First-principles data

We ran LAK on r2SCAN geometries on an O atom (bonded to 2 In, 1 Ga and 1 Zn; 3.22 Å from the defect) at interstitial H (charge -1; as H on metal; nearest metals Zn at 1.6 Å, Ga at 1.8 Å, Ga at 2.7 Å, In at 3.1 Å and Ga at 3.3 Å) in amorphous InGaZnO4 (remark: such values missed their lab check; a learned potential made the glass; usually not the lowest form at this charge; the sign means little, as η is near 1) and found that its NQCC C_Q for ¹⁷O is -2.82 MHz.
We ran HSE06 on r2SCAN geometries on an O atom (bonded to 2 In and 2 Zn; 2.51 Å from the defect) at an O vacancy (charge +2; the missing O was bonded to 1 In, 1 Ga and 1 Zn; nearest metals Zn at 2.3 Å, Ga at 2.7 Å, In at 3.0 Å, In at 3.1 Å and Ga at 3.4 Å) in amorphous indium gallium zinc oxide with an atomic ratio of In:Ga:Zn = 2:1:2 (remark: such values missed their lab check; a learned potential made the glass; the sign means little, as η is near 1) and found that its NQCC C_Q for ¹⁷O is 2.48 MHz.